DFT results

Pd4CrTi (C2/m) by DFT-r2SCAN (remark: not the ground state; doubtful) -> E_form -0.4 eV atom⁻¹
Hf4N (Cmce) by DFT-r2SCAN -> E_form -0.9 eV atom⁻¹
AuLaSi (P63mc) by DFT (LDA) (remark: doubtful: it includes the strain energy of another functional's geometry) -> E_form -0.9 eV atom⁻¹
Sn3Mo2Se10 (C2/m) by rev-vdW-DF2 -> E_form -0.3 eV atom⁻¹
Hf2Ti2NbN5 (R-3m) by PET-MAD-S 1.6 (machine-learned potential) -> E_form -1.8 eV atom⁻¹
PtIrMnMg (F-43m) by MACE-MPA-0 (machine-learned potential) (remark: not the ground state) -> E_form -0.4 eV atom⁻¹
Hf2TeSH2Br2 (Pm) by SevenNet-l3i5+D3(BJ) (machine-learned potential) -> E_form -1.2 eV atom⁻¹
WTl2Br6 (Fm-3m) by vdW-DF3-opt1 -> E_form -0.9 eV atom⁻¹
Sc3TaSn2 (P-3m1) by DFT-r2SCAN -> E_form -0.4 eV atom⁻¹
AuS (P63/mmc) by r²SCAN+D3(BJ) -> E_form 0.2 eV atom⁻¹
Sn2Cd3Hg3Se2Te6 (P1) by DFT-PBEsol -> E_form -0.2 eV atom⁻¹
Zn3Mg2S2Se3 (Imm2) by WC -> E_form -0.9 eV atom⁻¹
W2AlC (P63/mmc) by DFT-r2SCAN -> E_form 0.0 eV atom⁻¹
PtPd3CoMn5 (P4mm) by MACE-MPA-0 (machine-learned potential) -> E_form -0.2 eV atom⁻¹
YMg3Te4 (Cmmm) by rMS-RPBEl -> E_form -0.9 eV atom⁻¹
In6NSb5 (Pmm2) by DFT-r2SCAN -> E_form -0.1 eV atom⁻¹